Simulation summary

Formula  Case  Method  Remark  Result
NH2/NH-terminated amorphous Si3N4 (4.3 NH2/nm², 4.3 NH/nm²)  band of the umbrella of CH3 bonded to N (6 modes per cell) at the reacting site after the step N-H* + Hf(NMe2)4 → N-Hf(NMe2)3* + HNMe2, slab model with a cell area of 1.2 nm²  rev-vdW-DF2  not checked against measurements; one small patch, and a learned potential made the glass; the product may have lower forms  I_IR per cell (E ⊥ surface) 1.5 km/mol
InP(100)-(2×2), ending in P dimers with one H each  band of the bend of PH bonded to two In and P (the lower in wavenumber of 2 such; 4 modes per cell), slab model with a cell area of 1.4 nm²  rev-vdW-DF2  not checked against measurements  I_IR per cell (E ⊥ surface) 0.0 km/mol
bare silicon (001) surface with a 2×1 reconstruction  band of the Si-H stretch of SiH3 bonded to C (the higher in wavenumber of 2 such; one mode per cell) at the reacting site after the step SiH4(g) → SiH3* + H* (at the two atoms of one dimer (bare Si and bare C)), slab model with a cell area of 2.4 nm²  rev-vdW-DF2  not checked against measurements; another conformer than in r2SCAN+rVV10; the product may have lower forms  I_IR per cell (E ⊥ surface) 0.0 km/mol
hydroxylated α-Al2O3(0001), with 15.3 bridging OH per nm²  band of the rock of CH3 bonded to Si (mixed with the antisymmetric Si-C stretch of CH3 bonded to Si; the 3rd highest in wavenumber of 3 such; 2 modes per cell) at the reacting site before the step O-SiMe3* + Al2Me6 → O-Al2Me5* + SiMe4 (earlier: SiMe3(NMe2) binds at O-H and loses NMe2 as HNMe2), 1.4 nm² cell  PBEsol  not checked against measurements; rough, from few k-points  IR intensity per cell summed over both in-plane directions 32 km/mol
a-SiO2 (4.1 OH/nm²)  band of the O-H stretch of hydrogen-bonded OH bonded to Si (the higher in wavenumber of 2 such; one mode per cell) at the reacting site before the step O-H* + Si(nPr)(OMe)3 → O-Si(OMe)3* + C3H8, slab model with a cell area of 1.5 nm²  PBEsol  not checked against measurements; one small patch, and a learned potential made the glass; rough, from few k-points  IR intensity per cell summed over both in-plane directions 650 km/mol
hydroxylated m-HfO2(-111) surface (OH coverage: 2.3 nm⁻² terminal, 2.3 nm⁻² bridging)  band of the Hf-O stretch of O bonded to three Hf and Si (one mode per cell) at the reacting site after the step O-H* + Si(nPr)Cl3 → O-Si(nPr)Cl2* + HCl, slab model with a cell area of 1.3 nm²  PBEsol  not checked against measurements; the product may have lower forms; less sure, as it couples to atoms that were held; rough, from few k-points  IR intensity per cell summed over both in-plane directions 55 km/mol
Mo(110) with no preadsorbed species  band of the rock of CH3 bonded to three Mo (the higher in wavenumber of 2 such; one mode per cell) at the reacting site before the step Me* → CH2* + H* (earlier: Me is adsorbed alone), slab model with a cell area of 1.1 nm²  rev-vdW-DF2  not checked against measurements  I_IR per cell (E ⊥ surface) 0.0 km/mol
Ge(100)-(2×1):H,SH (one of each per dimer, SH at the same end of every dimer in a row)  band of the S-H stretch of weakly hydrogen-bonded SH bonded to Ge (one mode per cell) at the reacting site before the step S-H* + SiMe3(NMe2) → S-SiMe3* + HNMe2, slab model with a cell area of 1.3 nm²  rev-vdW-DF2  not checked against measurements  I_IR per cell (E ⊥ surface) 0.1 km/mol